HSE run on intermetallic Ti2PdAu [#225] finished: formation energy per atom = -0.35 eV atom⁻¹
OFR2 run on indium tin antimonide InSnSb [#156] finished: formation energy per atom = -0.02 eV atom⁻¹